Calculated properties

rev-vdW-DF2 predicts that the (CH<sub>3</sub>)<sub>3</sub>CNH<sub>2</sub>* → (CH<sub>3</sub>)<sub>3</sub>CNH* + H* reaction on toluene-precovered (1.1 toluene/nm²) Mo(110) (1.75 nm² surface supercell) (remark: this method missed its lab check on clean surfaces' barriers; the clean surface's cell may differ in width) has a TS energy shift, covered minus clean surface, gas-referenced of 0.10 eV.
RPBE//rev-vdW-DF2 predicts that the reaction Rh(EtCp)(cod)* + O* → Rh(cyclo[CCH2CH2CHCHCH2CH2CH])(EtCp)* + OH* on Rh(211) precovered with 7.9 O per nm² (1.78 nm² cell, cod: 1,5-cyclooctadiene) (remark: the barrier may be too high, as the path starts above the reactants' lowest state; the surface itself rearranges; it binds differently on the clean surface; the clean surface's cell may differ in width) has a TS energy shift, covered minus clean surface, gas-referenced of 1.97 eV.
rev-vdW-DF2 gives the reaction Ru(CH2CHCHCH2)(PhEt)* + O* → Ru(cyclo[C(CHCH3)CHCHCHCHCH])(CH2CHCHCH2)* + OH* on Ru(0001) precovered with 5.0 O per nm² (1.59 nm² cell, PhEt: ethylbenzene) (remark: this method missed its lab check on clean surfaces' barriers; the clean surface's cell may differ in width) a TS energy shift, covered minus clean surface, gas-referenced of 0.73 eV.
r²SCAN+rVV10//rev-vdW-DF2 predicts that the decomposition of surface-bound Ir(CH<sub>2</sub>CHCH<sub>2</sub>)<sub>3</sub> to surface-bound Ir(CH<sub>2</sub>CHCH<sub>2</sub>)<sub>2</sub>(CH<sub>2</sub>CCH<sub>2</sub>) and H on Ir(111) with 3.1 coadsorbed CH<sub>2</sub>CHCH<sub>2</sub> per nm² (1.61 nm² surface supercell) (remark: the same calculation in rev-vdW-DF2 missed its lab check on clean surfaces' barriers; it binds differently on the clean surface) has a TS energy shift, covered minus clean surface, gas-referenced of 0.82 eV.